Compound; System; Method; Remark; Energy per atom relative to the bulk metal [eV]; Binding energy per atom against free atoms (positive if bound) [eV]; Energy to split into adsorbed clusters of 4 and 2 atoms [eV]; Energy to split into adsorbed clusters of 3 and 3 atoms [eV]
Cu_6 on Si(111):CH3, one CH3 per outermost Si atom; lowest form found, unreacted with the surface; DFT-PBEsol; the same calculation in r2SCAN+rVV10 missed its lab check; 1.80; 2.28; 2.60; 3.64